Simulation summary

Compound & Space group & Case & Method & Result \\
\hline
hexagonal Sc$_{2}$CO (11$\bar{2}$0) & P$\bar{6}$m2 & - & r²SCAN & surface formation energy 1.33 J/m2 \\
orthorhombic Al$_{2}$BeSiO$_{6}$ (110) & Cmcm & - & r²SCAN & IP 7.33 eV \\
tetragonal Ni$_{4}$ZrSi$_{2}$ (201) & P4$_{2}$/mnm & nonmagnetic calculation & r²SCAN & surface formation energy 2.27 J/m2 \\
beta-barium orthotitanate (001) & - & - & r²SCAN & surface formation energy 0.68 J/m2 \\